- K₂TlNpO₅ (space group Immm): r2SCAN meta-GGA distance to the next valence band 0.05 eV
- Ac₂SiI₂ (space group R-3m): r2SCAN+rVV10 distance to the next valence band 0.00 eV
- LaMgInTe₃ (space group Cmcm): r2SCAN+rVV10 distance to the next valence band 0.27 eV
- C₃H₉ClN₂O₂ (space group P2₁): r2SCAN+rVV10 distance to the next valence band 0.00 eV
- C9H11ClN4 (space group P-1): r2SCAN+rVV10 distance to the next valence band 0.00 eV
- Zr₆CBr₁₂ (space group R-3): r2SCAN+rVV10 distance to the next valence band 1.42 eV
- C₁₂H₁₁Br₄NO₂ (space group P2₁): r2SCAN+rVV10 distance to the next valence band 0.00 eV
- RbK₂Zn₂F₇ (space group I4/mmm): r2SCAN meta-GGA distance to the next valence band 0.00 eV
- TlHgIrF₆ (space group P-31c): r2SCAN meta-GGA distance to the next valence band 0.00 eV
- Hf₂TiO₆ (space group P4₂/mnm): r2SCAN meta-GGA distance to the next valence band 0.25 eV
- C₄H₁₀SeSn (space group P2₁/c): r2SCAN+rVV10 distance to the next valence band 0.00 eV
- InAlS2 (space group C2/m): r2SCAN+rVV10 distance to the next valence band 1.50 eV
- Li2BaGeTe4 (space group I-42m): r2SCAN+rVV10 distance to the next valence band 0.47 eV
- nitrous oxide (space group Pnma): r2SCAN+rVV10 distance to the next valence band 0.00 eV
- Pb₂Ac₂O₇ (space group Fd-3m): r2SCAN meta-GGA distance to the next valence band 0.00 eV
- CsHg₂Br (space group P2₁/m): r2SCAN+rVV10 distance to the next valence band 0.30 eV